Calculated properties

Q: What does r2SCAN+D3(BJ) give for C6H4ClNO in #4 ((100) biaxial strain, ε = -1%)?
A: The maximum first-shell bond length around nitrogen is 1.220 angstrom and the out-of-plane strain ε⊥ for the (100) orientation is 0.844 %.

Task: estimate the r2SCAN+D3(BJ) result for C4H3BrN2 in #14 (at p = 4 GPa).
Answer: maximum first-shell bond length around nitrogen 1.332 angstrom and relative change in volume ΔV/V0 -16.66 %

Q: What does r2SCAN+D3(BJ) give for C6H22Br4N2Sn in #2 (at p = 2 GPa)?
A: The maximum first-shell bond length around nitrogen is 1.034 angstrom and the relative change in volume ΔV/V0 is -10.57 %.

Q: What does HSE give for Ga2B3N5 in Cm (+0.75% biaxial strain in the (010) plane)?
A: The maximum first-shell bond length around nitrogen is 1.689 angstrom and the out-of-plane strain ε⊥ for the (010) orientation is -0.315 %.

Task: estimate the r²SCAN result for Ca2N2S in #15 (at p = 8 GPa).
Answer: maximum first-shell bond length around nitrogen 1.237 angstrom and relative change in volume ΔV/V0 -10.75 %

Q: What does r²SCAN give for Ta3N5 in #63 ([100] axis strained uniaxially by +3%)?
A: The maximum first-shell bond length around nitrogen is 2.259 angstrom and the mean transverse strain ε_trans is -1.006 %.

Task: estimate the r²SCAN result for Hf4N in #64 (at p = 7.5 GPa).
Answer: maximum first-shell bond length around nitrogen 2.204 angstrom and relative change in volume ΔV/V0 -4.705 %

Task: estimate the r2SCAN+rVV10 result for C10H10FeN4O10 in P-1 (at 3 GPa).
Answer: maximum first-shell bond length around nitrogen 1.366 angstrom and relative change in volume ΔV/V0 -12.19 %

Q: What does r2SCAN+D3(BJ) give for C12H16CdN2S8 in #12 ((010) biaxial strain, ε = -0.8%)?
A: The maximum first-shell bond length around nitrogen is 1.341 angstrom and the out-of-plane strain ε⊥ for the (010) orientation is 1.029 %.

Task: estimate the r2SCAN+D3(BJ) result for C6H7N3O3 in #14 ((001) biaxial strain, ε = -0.8%).
Answer: maximum first-shell bond length around nitrogen 1.042 angstrom and out-of-plane strain ε⊥ for the (001) orientation 1.011 %

Q: What does r²SCAN give for C13H11Br2N2Sb in #8 ((001) biaxial strain, ε = +2%)?
A: The maximum first-shell bond length around nitrogen is 1.354 angstrom and the out-of-plane strain ε⊥ for the (001) orientation is -2.132 %.

Task: estimate the HSE06+D3 result for C3H5N9 in #2 ((001) biaxial strain, ε = +3%).
Answer: maximum first-shell bond length around nitrogen 1.438 angstrom and out-of-plane strain ε⊥ for the (001) orientation -2.629 %

Task: estimate the HSE06+D3 result for C4H8CuN2O4 in #14 (at p = 2 GPa).
Answer: maximum first-shell bond length around nitrogen 1.020 angstrom and relative change in volume ΔV/V0 -6.986 %

Task: estimate the r²SCAN result for HfZr3N4 in C2/m (+0.75% uniaxial strain along [100]).
Answer: maximum first-shell bond length around nitrogen 2.327 angstrom and mean transverse strain ε_trans -0.211 %

Q: What does r2SCAN+D3(BJ) give for C50H60N4S2 in #2?
A: The maximum first-shell bond length around nitrogen is 1.160 angstrom.

Q: What does r²SCAN give for Sc3AlN4 in P2/m (-0.75% biaxial strain in the (100) plane)?
A: The maximum first-shell bond length around nitrogen is 2.272 angstrom and the out-of-plane strain ε⊥ for the (100) orientation is 0.439 %.

Task: estimate the HSE06+D3 result for CBrN in #59 ((010) biaxial strain, ε = -0.8%).
Answer: maximum first-shell bond length around nitrogen 1.156 angstrom and out-of-plane strain ε⊥ for the (010) orientation 0.712 %

Q: What does r²SCAN give for Hf3GeN in #63 ((100) biaxial strain, ε = -0.8%)?
A: The maximum first-shell bond length around nitrogen is 2.286 angstrom and the out-of-plane strain ε⊥ for the (100) orientation is 0.757 %.

Task: estimate the r2SCAN+D3(BJ) result for C14H16Cl2N2O6 in #2 (at p = 4 GPa).
Answer: maximum first-shell bond length around nitrogen 1.017 angstrom and relative change in volume ΔV/V0 -15.41 %

Q: What does HSE06+D3 give for C4H6I2N2Zn in Cmcm (at 4 GPa)?
A: The maximum first-shell bond length around nitrogen is 1.147 angstrom and the relative change in volume ΔV/V0 is -22.02 %.

Task: estimate the HSE06+D3 result for C7H9NO2S in #1.
Answer: maximum first-shell bond length around nitrogen 1.018 angstrom

Task: estimate the rVV10 result for C5H5NTe3 in #2 (at p = 1.5 GPa).
Answer: maximum first-shell bond length around nitrogen 1.378 angstrom and relative change in volume ΔV/V0 -8.654 %

Task: estimate the r2SCAN+D3(BJ) result for C4H5N3O5 in P-1 (-2.4% biaxial strain in the (001) plane).
Answer: maximum first-shell bond length around nitrogen 1.353 angstrom

Task: estimate the r²SCAN result for Al2Ga3InN6 in #21.
Answer: maximum first-shell bond length around nitrogen 2.116 angstrom

Task: estimate the r²SCAN result for Mn2LaSiN in #63 ([100] axis strained uniaxially by -1.5%).
Answer: maximum first-shell bond length around nitrogen 1.929 angstrom and mean transverse strain ε_trans 0.414 %

Q: What does r2SCAN+D3(BJ) give for C6H6BrN in #11 (at p = 6 GPa)?
A: The maximum first-shell bond length around nitrogen is 1.329 angstrom and the relative change in volume ΔV/V0 is -21.63 %.

Task: estimate the r2SCAN+D3(BJ) result for C7H3F2N in P21/m (at 1 GPa).
Answer: maximum first-shell bond length around nitrogen 1.156 angstrom and relative change in volume ΔV/V0 -6.819 %

Task: estimate the r2SCAN+D3(BJ) result for C10H3Br2Cl2IN2 in #1 (at p = 1 GPa).
Answer: maximum first-shell bond length around nitrogen 1.334 angstrom and relative change in volume ΔV/V0 -7.570 %

Q: What does HSE give for GaAl5N5As in #1 ((001) biaxial strain, ε = +2.4%)?
A: The maximum first-shell bond length around nitrogen is 2.079 angstrom and the out-of-plane strain ε⊥ for the (001) orientation is -1.929 %.

Task: estimate the HSE06+D3 result for C4H12Br4CuN2 in #15 (at p = 9 GPa).
Answer: maximum first-shell bond length around nitrogen 1.031 angstrom and relative change in volume ΔV/V0 -25.43 %

Task: estimate the r2SCAN+D3(BJ) result for C2H4N2S2 in #14 (at p = 1 GPa).
Answer: maximum first-shell bond length around nitrogen 1.031 angstrom and relative change in volume ΔV/V0 -6.675 %